Simulation summary

r2SCAN+D3(BJ) run on WMoSe4 (Pm) finished: formation energy from the elements = -0.68 eV/atom
BEEF-vdW run on WNb2S6 (P-6m2) finished: formation energy from the elements = -0.99 eV/atom
vdW-DF-cx run on IrWO4 (I41md, tetragonal) (remark: doubtful: it includes the strain energy of another functional's geometry) finished: formation energy from the elements = -1.44 eV/atom
DFT-PBEsol run on PbSiCl6 (Fm-3m) finished: formation energy from the elements = -0.99 eV/atom
DFT-r2SCAN run on SrCa3V2O8 (Amm2, orthorhombic) finished: formation energy from the elements = -3.09 eV/atom
r2SCAN+rVV10 run on HgMg4Te5 (R3m, rhombohedral) (remark: doubtful: it includes the strain energy of another functional's geometry) finished: formation energy from the elements = -0.85 eV/atom
DFT-PBEsol run on Zr2GaC MAX phase finished: formation energy from the elements = -0.81 eV/atom
DFT-HSE06 run on ZnHgAs2P2 (C2, monoclinic), C2 chemical order, 83% hetero-pairs (remark: doubtful: it includes the strain energy of another functional's geometry) finished: formation energy from the elements = -0.04 eV/atom